First-principles data

Q: What does HSE give for a germanium-on-zirconium substitution in baddeleyite (zirconia) (ground-state configuration in each charge state) (remark: not checked against measurements)?
A: The relaxation volume (charge state -2, electron reservoir at the VBM) is 8.8 Å^3, the relaxation volume in charge state -2 with the Fermi level at the conduction band minimum is 10.0 Å^3, the biaxial strain coefficient of the formation energy ((001) plane, tensile strain positive) in charge state -2, Fermi energy at the valence-band maximum is -194 meV/% and the strain derivative of the defect formation energy under uniaxial tension along [100], charge state -2, Fermi level at the VBM is -130 meV/%.

Q: What does r²SCAN give for an aluminum vacancy defect in monoclinic AlAu (P2₁/m) (mult. 2, site sym. m, lowest such form obtained, beta = 92°)?
A: The relaxation volume in a 96-site supercell is -6.9 Å^3.